DFT results

We ran LDA on the Ti2Si (10-10) surface in P63/mmc (11.4 Å film) (remark: doubtful: it includes the strain energy of another functional's geometry) and found that its E_surf is 2.7 J/m^2.

We ran PBEsol on Sc substituting for Ca in Ca3AuSn3Ge2 in P31m (1 in 9) and found that its D(E) averaged from about 0.4 eV below to about 0.4 eV above E_F is 0.422 states/eV per atom.